Calculated properties

| formula | symmetry | lab value | functional | result |
|---|---|---|---|---|
| PaGa | Cmcm | - | r2SCAN | density 11.00 g/cm³; energy above competing phases 107 meV/atom; cohesive energy 4.83 eV/atom; states at Fermi level 1.60 per eV per atom |
| double perovskite PtMgLa₂O₆ | - | - | r2SCAN | density 7.89 g/cm³; energy above competing phases -61 meV/atom; cohesive energy 5.98 eV/atom |
| AuCsP | Cmce | - | r2SCAN+rVV10 | density 6.64 g/cm³; energy above competing phases -34 meV/atom; cohesive energy 3.30 eV/atom |
| CaSiF₆ (calcium hexafluorosilicate) | R3̄ | CaSiF6 (phase not stated): density = 2.66 g/cm³ (291 K) | r2SCAN+rVV10 | density 3.03 g/cm³; energy above competing phases -71 meV/atom; cohesive energy 5.35 eV/atom |
| Sn₂InCl₅ | Aea2 | - | r2SCAN+rVV10 | density 3.65 g/cm³; energy above competing phases 58 meV/atom; cohesive energy 3.15 eV/atom |
| ZrNaCsTe₃ | Cmcm | - | r2SCAN | density 4.85 g/cm³; energy above competing phases 130 meV/atom; cohesive energy 3.46 eV/atom |
| PaBiO₄ | I4₁/amd | - | r2SCAN | density 10.21 g/cm³; energy above competing phases -38 meV/atom; cohesive energy 6.17 eV/atom |
| KCdCO₃F | P6̄m2 | - | r2SCAN | density 3.93 g/cm³; energy above competing phases 25 meV/atom; cohesive energy 4.62 eV/atom |
| CaHTeI | Pmn2₁ | - | r2SCAN+rVV10 | density 3.85 g/cm³; energy above competing phases 108 meV/atom; cohesive energy 3.19 eV/atom |
| Cs₃P₂F₁₂I | R3̄c | - | r2SCAN+rVV10 | density 3.64 g/cm³; cohesive energy 4.12 eV/atom |
| Ga₂Na₂S₃ | C2/m | - | r2SCAN | density 3.14 g/cm³; energy above competing phases -39 meV/atom; cohesive energy 3.49 eV/atom |
| RhNiCa₂N₂ | Pmmm | - | r2SCAN | density 4.83 g/cm³; energy above competing phases 5 meV/atom; cohesive energy 4.71 eV/atom; states at Fermi level 0.42 per eV per atom |
| BaGe₂B₂O₈ | P3̄c1 | - | PBEsol | density 4.24 g/cm³ |
| SrIBr (strontium bromide iodide) | Pnma | - | r2SCAN+rVV10 | density 4.93 g/cm³; energy above competing phases -16 meV/atom; cohesive energy 3.84 eV/atom |
| ErSi (erbium monosilicide) | Cmcm | density = 7.852 g/cm³ (TlI type, X-ray) | r2SCAN | density 7.79 g/cm³; energy above competing phases -68 meV/atom; states at Fermi level 0.45 per eV per atom |
| Ga₂IBr₄Cl₃ | P2 | - | rev-vdW-DF2 | density 3.27 g/cm³; energy above competing phases 59 meV/atom |
| Nb3Re3Si2B | P-6 | - | r2SCAN | density 11.79 g/cm³; energy above competing phases 83 meV/atom; cohesive energy 6.93 eV/atom; states at Fermi level 0.39 per eV per atom |
| Rh3Bi2Se2 | C2/m | - | r2SCAN | density 9.89 g/cm³; energy above competing phases 41 meV/atom; cohesive energy 4.07 eV/atom; states at Fermi level 0.41 per eV per atom |
| Mn₂MgH | I4̄m2 | - | r2SCAN | density 4.23 g/cm³; energy above competing phases 137 meV/atom; cohesive energy 2.60 eV/atom; states at Fermi level 0.35 per eV per atom |
| MoTiTe | P4/nmm | - | r2SCAN+D4 | density 7.47 g/cm³; states at Fermi level 0.444 per eV per atom |
| Li2MgTiO4 | I-4 | - | r2SCAN | density 2.75 g/cm³; energy above competing phases 74 meV/atom |
| Ga₄Cu₄Ba | I4/m | - | r2SCAN | density 6.83 g/cm³; energy above competing phases 79 meV/atom; cohesive energy 3.43 eV/atom; states at Fermi level 0.17 per eV per atom |
| Cs2Mg4In2P3 | I4/mmm | - | r2SCAN+rVV10 | density 3.50 g/cm³; cohesive energy 2.86 eV/atom; states at Fermi level 0.251 per eV per atom |
| ZnNaGe | P4/nmm | - | PBEsol | density 4.47 g/cm³; states at Fermi level 0.34 per eV per atom |
| K2NaCu3P2 | R-3m | - | r2SCAN | density 3.30 g/cm³; energy above competing phases 81 meV/atom; cohesive energy 3.00 eV/atom |
| Nb₆Zr₃Ge₂C₇ | R3̄m | - | r2SCAN | density 7.40 g/cm³; energy above competing phases 21 meV/atom; cohesive energy 7.23 eV/atom; states at Fermi level 0.30 per eV per atom |
| Nb₂SnSe₄ | R3̄m | - | r2SCAN+rVV10 | density 6.42 g/cm³; cohesive energy 4.84 eV/atom; states at Fermi level 0.626 per eV per atom |
| RbP (rubidium monophosphide) | P2₁2₁2₁ | - | r2SCAN | density 3.09 g/cm³; energy above competing phases 5 meV/atom; cohesive energy 2.59 eV/atom |
| Re₂LaSi₂ | Imma | density = 10.42 g/cm³ (single crystal, X-ray density, X-ray diffraction) | r2SCAN | density 10.17 g/cm³; energy above competing phases -34 meV/atom; cohesive energy 6.26 eV/atom; states at Fermi level 0.31 per eV per atom |
| Be₂IrTi | Fm3̄m | - | r2SCAN | density 9.47 g/cm³; energy above competing phases 134 meV/atom; cohesive energy 5.45 eV/atom; states at Fermi level 0.30 per eV per atom |
| RuCrTa₂ | Fm3̄m | - | r2SCAN | density 14.10 g/cm³; energy above competing phases 20 meV/atom; cohesive energy 6.69 eV/atom; states at Fermi level 0.28 per eV per atom |
| InGa2Se3 | C2/m | - | r2SCAN+rVV10 | density 5.16 g/cm³; energy above competing phases 18 meV/atom; cohesive energy 3.45 eV/atom |